Simulation summary

(110)-oriented cubic IrRhZnGe surface (F-43m), thickness t = 8.6 Å / GGA-PBE / density of states within about 0.2 eV of the Fermi level: 0.521 states/eV per atom